Calculated properties

| formula | symmetry | case | method | remark | result |
|---|---|---|---|---|---|
| monoclinic HfO₂ | P2₁/c, monoclinic | aluminum–nitrogen complex (Al_Hf–N_O), charge +1, spin 1/2, on the O site with 3 Hf at a mean 2.08 Å, about C1 symmetry, nucleus: O with 3 Hf at 2.06 to 2.11 Å, 2.62 Å from the atom with the most spin | DD-PBE0 on HSE06 geometries | this charge is never the stable one | a_iso(¹⁷O) -6.01 MHz; ¹⁷O anisotropic HFCC A_aniso (A∥ = A_iso + 2A_aniso) -2.87 MHz; nuclear quadrupole coupling constant of ¹⁷O 1.06 MHz; Voronoi spin population of the atom 0.016 electrons |
| low quartz (SiO₂) | - | boron–hydrogen complex (B_Si–Hᵢ), charge +1, spin 1/2, about C1 symmetry, nucleus: O with 1 B at 1.41 Å and 1 Si at 1.65 Å, 2.24 Å from the atom with the most spin | HSE06 | HSE06, which gave the structure, may spread the hole too far | a_iso(¹⁷O) -23.9 MHz; ¹⁷O anisotropic HFCC A_aniso (A∥ = A_iso + 2A_aniso) -52.8 MHz; nuclear quadrupole coupling constant of ¹⁷O 7.26 MHz; EFG asymmetry parameter η 0.49; Voronoi spin population of the atom 0.312 electrons; atomic s spin population ρ_s (PAW sphere) 0.005 electrons |